DFT results

We ran rMS-RPBEl on LaPtAu2 [C2/c] (at 1.5 GPa) and found that its cell volume per atom is 21.1 Å³ per atom.

When IrCo$_{2}$NiGe$_{4}$ [Pm] is calculated with LDA, the cell volume per atom is 13.4 Å³ per atom.

We ran PET-OMat-S (machine-learned potential) on B$_{2}$Al$_{2}$NP$_{3}$ [P3m1] (+0.5% [11$\bar{2}$0] uniaxial strain) and found that its cell volume per atom is 13.6 Å³ per atom.

When RhSnS [P21/c] is calculated with LDA, the cell volume per atom is 17.9 Å³ per atom.

When Hf4ZrS9Te [P3m1] (+0.5% biaxial strain in the (0001) plane) is calculated with r2SCAN+D3(BJ), the cell volume per atom is 23.2 Å³ per atom.

When manganese hexafluorotitanate [Fm$\bar{3}$m] (-0.5% equibiaxial strain in (111)) is calculated with PBEsol, the cell volume per atom is 15.4 Å³ per atom.

We ran PBEsol on Co$_{2}$Pt$_{3}$ [C2/m] and found that its cell volume per atom is 13.4 Å³ per atom.

When MgCdSeTe [R3m] (-1% equibiaxial strain in (10$\bar{1}$0)) is calculated with HSE06, the cell volume per atom is 30.5 Å³ per atom.

We ran LDA on Ga2Al4AsSb5 [P3m1] and found that its cell volume per atom is 27.6 Å³ per atom.

We ran HSE06+D3(BJ) on h-ditungsten trinitride and found that its cell volume per atom is 10.7 Å³ per atom.

We ran r2SCAN on ordered ZnSe$_{0.8}$Te$_{0.2}$ [R3m] and found that its cell volume per atom is 23.9 Å³ per atom.

We ran r2SCANh on SnSTe [I2$_{1}$2$_{1}$2$_{1}$] and found that its cell volume per atom is 35.0 Å³ per atom.